Simulation summary

Within r2SCAN+D3(BJ), Y3Cu2PdIn3 (No. 189) (remark: doubtful) is found to have an energy of mixing ΔE_mix (reference states: YCuIn and YPdIn, both in space group P-62m) of 16.17 meV atom⁻¹.